DFT results

As₃CuGe₂ [Cc] was studied in HSE06 with spin-orbit coupling, where its narrowing of HSE06's band gap by spin-orbit coupling equals 0.07 eV.
Within HSE06 with spin-orbit coupling, AgBiI [P-3m1] is found to have a narrowing of HSE06's band gap by spin-orbit coupling of 0.00 eV and a band gap by HSE06 without spin-orbit coupling of 0.00 eV.
AgSn2As3 [Cc] was studied in HSE06 with spin-orbit coupling, where its narrowing of HSE06's band gap by spin-orbit coupling equals 0.00 eV.
Within HSE06 with spin-orbit coupling, intermetallic Rb₄AgAu₃ [Im-3m] is found to have a narrowing of HSE06's band gap by spin-orbit coupling of 0.00 eV.
Ag₂Ba₂Bi₂Mg₂PbTe₆ [R-3m] was studied in HSE06 with spin-orbit coupling, where its narrowing of HSE06's band gap by spin-orbit coupling equals 0.17 eV and its band gap by HSE06 without spin-orbit coupling equals 0.17 eV.